[DFT-r2SCAN] a-InGaZnO4 cooled at a rate of 3 × 10¹² K/s, O atom (bonded to 2 In and 1 Ga; 2.29 Å from the defect) at an O vacancy (charge +2; the missing O was bonded to 3 In and 1 Zn; nearest metals In at 2.2 Å, In at 2.3 Å, In at 2.6 Å, Zn at 2.7 Å and Ga at 3.1 Å) (remark: such values missed their lab check; a learned potential made the glass): ¹⁷O C_Q = 5.93 MHz, EFG asymmetry parameter η = 0.40